DFT results

## W3TaSi8 (P4/mmm)
optB88-vdW results
electronic DOS in a window of about ±0.4 eV centered on the Fermi energy: 0.184 states/eV per atom

## rhombohedral Ba2SrTeO6 (R-3, no. 148)
PBEsol results
remark: doubtful: the cell is unstable against strain in DFT
elastic constant C11: 142.4 GPa
elastic constant C12: 108.0 GPa
elastic constant C13: 77.56 GPa
elastic constant C33: 159.0 GPa
elastic constant C44: 24.25 GPa

## ZrGeS2Se2 (P-3m1)
rVV10 results
average volume per atom: 23.5 Å^3/atom

## SbH (Ama2)
HSE06+D3(BJ) results
theoretical E_g: 0.00 eV

## GeSi2 (I41/amd)
r2SCAN results
average volume per atom: 20.9 Å^3/atom

## tetragonal AgPdAu6 (I4/mmm, no. 139)
PET-MAD-S 1.6 (machine-learned potential) results
elastic constant C44: 33.06 GPa
ν (Hill average): 0.402
polycrystalline longitudinal sound velocity: 2.990 km/s
transverse sound velocity v_t of the polycrystalline aggregate: 1.212 km/s
Debye temperature from elastic wave velocities: 157.7 K

## trigonal BaLa3Al8 (P3m1, no. 156)
HSE06 results
remark: doubtful: it includes the strain energy of another functional's geometry
formation energy per atom: -0.44 eV atom⁻¹

## rhombohedral In4Al3PAs6 (R3m, no. 160)
evGW0@r²SCAN results
theoretical E_g: 1.28 eV